DFT results

formula & space group & method & net magnetic moment μ [μ_B/atom] \\
\hline
Hf$_{2}$S (dihafnium sulfide) & P6$_{3}$/mmc, No. 194 & HSE06+D3 & 0.00 \\